Calculations on the band of the antisymmetric deformation of CH3 bonded to O (6 modes per cell) at the reacting site before the step O-H* + O-Hf(OMe)3* → (O)2Hf(OMe)2* + MeOH (earlier: Hf(OMe)4 monomer binds at O-H and loses OMe as MeOH) on a-SiO$_2$ terminated by OH at an areal density of 4.1 nm⁻² (1.5 nm² cell) with rev-vdW-DF2 (remark: not checked against measurements; one small patch, and a learned potential made the glass) yield an infrared band strength per cell for out-of-plane polarisation of 3.7 km/mol.